Simulation summary

Ca2Pd2Au3 (C2/m), (001) surface, 12.8 Å film / r2SCAN meta-GGA / average nearest-neighbour interatomic distance 2.753 angstrom / geometric slab thickness excluding atomic radii 12.05 angstrom / shortest interatomic distance d_min 2.703 angstrom
AlIn₃As₂Sb₂ (P1) / r2SCAN meta-GGA / lattice constant a 4.396 angstrom / lattice parameter b 7.598 angstrom / cell parameter along the c axis 7.640 angstrom
TaMo3Se6Te2 (P1), neutral Mo interstitial, 24-atom cell, from the pure elements / r2SCAN meta-GGA (remark: doubtful: it includes the strain energy of another functional's geometry) / E_form 1.61 eV
L10 IrV / HISS / density of electronic states g(E) within roughly 0.4 eV on either side of the Fermi level 0.719 states/eV per atom
AlIn₆P₇ (C2), silicon incorporated on the indium sublattice (site 3 of 3), 1/12 substitution / HSE06 hybrid DFT / theoretical largest eigenvalue gap in the neighborhood of the Fermi level 1.606 eV / theoretical energy separation between the highest filled and lowest empty states 0.000 eV
NaRhF6 (Fm-3m), O substituting for F, 4.17% O / DFT (PBEsol) / spin polarization around the Fermi energy -67.53 % / total magnetic moment per cell 8.981 Bohr magnetons / maximum local spin moment 1.098 Bohr magnetons
SnPtS2Se2 (C2/m) / PET-OMat-S+D3(BJ) (machine-learned potential) (remark: doubtful: it relaxed to a cell whose proportions differ from the given one's by over 8%) / atomic volume 21.1 Å3/atom
AlPt₂Co (P4/mmm), cadmium incorporated on the aluminum sublattice, 1/8 substitution / r2SCAN meta-GGA / lattice constant a 3.962 angstrom / cell parameter along the c axis 3.582 angstrom / ⟨dNN⟩ (dopant site, 12-fold coordination) 2.767 angstrom / change in cell volume per atom 1.655 %